Task: estimate the r²SCAN+rVV10 result for monoclinic C₃H₉ClN₂O₂ [P2₁].
Answer: H–O nearest-neighbor distance 0.98 Å, H–N nearest-neighbor distance 1.01 Å, C–H nearest-neighbor distance 1.09 Å, C–O nearest-neighbor distance 1.24 Å and H–Cl nearest-neighbor distance 2.11 Å

Task: estimate the DFT (r2SCAN) result for SrZnOS [Pnma].
Answer: Zn–O nearest-neighbor distance 1.92 Å, Sr–O nearest-neighbor distance 2.41 Å and Zn–S nearest-neighbor distance 2.41 Å

Task: estimate the DFT (r2SCAN) result for orthorhombic Sr-Zn compound Sr₅Zn₆ [Cmmm].
Answer: smallest zinc–zinc separation d_min 2.51 Å and Sr–Zn nearest-neighbor distance 3.24 Å

Task: estimate the DFT (r2SCAN) result for monoclinic sodium neptunium plutonium sulfide (Na₂NpPuS₄) [P2/m].
Answer: Np–S nearest-neighbor distance 2.81 Å, Pu–S nearest-neighbor distance 2.81 Å and Na–S nearest-neighbor distance 2.95 Å

Q: What does r²SCAN+rVV10 give for monoclinic rubidium cerium tin sulfide (Rb₃Ce₂SnS₆) [C2/m]?
A: The Ce–S nearest-neighbor distance is 2.80 Å, the Sn–S nearest-neighbor distance is 2.91 Å and the Rb–S nearest-neighbor distance is 3.27 Å.

Q: What does r²SCAN+rVV10 give for monoclinic Cs₂VSeS₂ [C2/m]?
A: The V–S nearest-neighbor distance is 2.14 Å, the V–Se nearest-neighbor distance is 2.28 Å and the Cs–S nearest-neighbor distance is 3.48 Å.

Task: estimate the r²SCAN+U+rVV10 result for cubic Rb₂MnGeBr₆ [Fm3̄m].
Answer: Mn–Br nearest-neighbor distance 2.66 Å, Ge–Br nearest-neighbor distance 2.74 Å and Rb–Br nearest-neighbor distance 3.82 Å

Task: estimate the DFT (r2SCAN) result for La6ZnGa [I4/mmm].
Answer: La–Ga nearest-neighbor distance 3.24 Å, La–Zn nearest-neighbor distance 3.24 Å and smallest lanthanum–lanthanum separation d_min 3.50 Å

Q: What does r²SCAN+rVV10 give for Hg3PaSe2F6 [C2/m]?
A: The Pa–F nearest-neighbor distance is 2.10 Å and the Hg–Se nearest-neighbor distance is 2.49 Å.

Task: estimate the DFT (r2SCAN) result for BaPtAuIn [R3m].
Answer: Pt–In nearest-neighbor distance 2.73 Å, Au–In nearest-neighbor distance 2.83 Å and Ba–Pt nearest-neighbor distance 3.30 Å

Task: estimate the DFT (r2SCAN) result for tetragonal hafnium manganese antimonide (Hf₄MnSb₂) [I4/mcm].
Answer: smallest manganese–manganese separation d_min 2.63 Å, Hf–Mn nearest-neighbor distance 2.69 Å and Hf–Sb nearest-neighbor distance 2.98 Å

Task: estimate the DFT (r2SCAN) result for SmPdSi [Pnma].
Answer: Pd–Si nearest-neighbor distance 2.53 Å and Sm–Pd nearest-neighbor distance 3.03 Å

Q: What does DFT (r2SCAN) give for tetragonal LaAg₂PuO₂Se₂ [P4mm]?
A: The Pu–O nearest-neighbor distance is 2.34 Å, the La–O nearest-neighbor distance is 2.39 Å and the Ag–Se nearest-neighbor distance is 2.76 Å.

Task: estimate the DFT (r2SCAN) result for hexagonal Ti₄InAsN₂ [P6̄m2].
Answer: Ti–N nearest-neighbor distance 2.09 Å, Ti–As nearest-neighbor distance 2.58 Å and Ti–In nearest-neighbor distance 2.99 Å

Q: What does DFT (r2SCAN) give for LaAg2TeO6 [P21/c]?
A: The Te–O nearest-neighbor distance is 1.90 Å, the Ag–O nearest-neighbor distance is 2.30 Å and the La–O nearest-neighbor distance is 2.31 Å.

Q: What does r²SCAN+rVV10 give for AgTa4Te8 [R-3m]?
A: The Ta–Te nearest-neighbor distance is 2.79 Å and the Ag–Te nearest-neighbor distance is 2.93 Å.

Task: estimate the DFT (r2SCAN) result for Ni2PdPt [Pmmm].
Answer: Ni–Pt nearest-neighbor distance 2.60 Å and Ni–Pd nearest-neighbor distance 2.62 Å

Task: estimate the DFT (r2SCAN) result for monoclinic potassium copper palladium fluoride (K₂Cu₃PdF₁₂) [C2].
Answer: Cu–F nearest-neighbor distance 1.88 Å, Pd–F nearest-neighbor distance 1.93 Å and K–F nearest-neighbor distance 2.74 Å

Q: What does DFT (r2SCAN) give for orthorhombic yttrium aluminum silicide (Y₅AlSi₅) [Cmcm]?
A: The smallest silicon–silicon separation d_min is 2.44 Å, the Al–Si nearest-neighbor distance is 2.67 Å and the Y–Si nearest-neighbor distance is 2.94 Å.

Task: estimate the DFT (r2SCAN) result for orthorhombic Ba-Pt-Au compound Ba₃Pt₂Au [Cmmm].
Answer: Ba–Pt nearest-neighbor distance 3.28 Å and Ba–Au nearest-neighbor distance 3.36 Å

Task: estimate the r²SCAN+rVV10 result for tetragonal indium telluride (In₁₁Te₁₆) [P4̄m2].
Answer: In–Te nearest-neighbor distance 2.81 Å

Task: estimate the r²SCAN+rVV10 result for C14H11N2O11Tb [P-1].
Answer: H–O nearest-neighbor distance 0.97 Å, H–C nearest-neighbor distance 1.08 Å, C–O nearest-neighbor distance 1.22 Å, N–C nearest-neighbor distance 1.33 Å, smallest carbon–carbon separation d_min 1.38 Å and Tb–O nearest-neighbor distance 2.35 Å

Q: What does DFT (r2SCAN) give for monoclinic gold arsenide (AuAs₄) [P2₁/c]?
A: The smallest arsenic–arsenic separation d_min is 2.46 Å and the Au–As nearest-neighbor distance is 2.61 Å.

Q: What does r²SCAN+rVV10 give for rhombohedral thallium calcium iodide (TlCa₃I₈) [R3̄m]?
A: The Ca–I nearest-neighbor distance is 3.13 Å and the Tl–I nearest-neighbor distance is 3.20 Å.

Q: What does DFT (r2SCAN) give for Hf2BiAs [P63/mmc]?
A: The Hf–As nearest-neighbor distance is 2.66 Å and the Hf–Bi nearest-neighbor distance is 3.00 Å.

Task: estimate the r²SCAN+U result for triclinic Ca₂Cu(Te₂O₄F₂)(TeO₃)₂ [P1̄].
Answer: Te–O nearest-neighbor distance 1.83 Å, Cu–O nearest-neighbor distance 1.93 Å, Te–F nearest-neighbor distance 2.03 Å and Ca–O nearest-neighbor distance 2.29 Å

Q: What does DFT (r2SCAN) give for tetragonal Mn-Pd compound Mn₁₁Pd₂₁ [P4/mmm]?
A: The Mn–Pd nearest-neighbor distance is 2.67 Å and the smallest palladium–palladium separation d_min is 2.71 Å.

Task: estimate the DFT (r2SCAN) result for monoclinic La-Co-Rh-Ga compound LaCoRhGa₂ [P2₁/m].
Answer: Co–Ga nearest-neighbor distance 2.35 Å, Rh–Ga nearest-neighbor distance 2.52 Å and La–Rh nearest-neighbor distance 3.13 Å

Q: What does r²SCAN+rVV10 give for orthorhombic Cs₂LiPS₄ [Fddd]?
A: The P–S nearest-neighbor distance is 2.05 Å, the Li–S nearest-neighbor distance is 2.38 Å and the Cs–S nearest-neighbor distance is 3.47 Å.

Q: What does DFT (r2SCAN) give for tetragonal strontium magnesium germanide (SrMgGe) [P4/nmm]?
A: The Mg–Ge nearest-neighbor distance is 2.82 Å and the Sr–Ge nearest-neighbor distance is 3.33 Å.

Q: What does r²SCAN+rVV10 give for C24H23NO5S [P1]?
A: The H–O nearest-neighbor distance is 0.99 Å, the H–N nearest-neighbor distance is 1.02 Å, the C–H nearest-neighbor distance is 1.08 Å, the C–O nearest-neighbor distance is 1.21 Å, the smallest carbon–carbon separation d_min is 1.37 Å and the C–S nearest-neighbor distance is 1.70 Å.

Task: estimate the DFT (r2SCAN) result for PuMn2 [R-3m].
Answer: smallest manganese–manganese separation d_min 2.59 Å and smallest plutonium–plutonium separation d_min 2.98 Å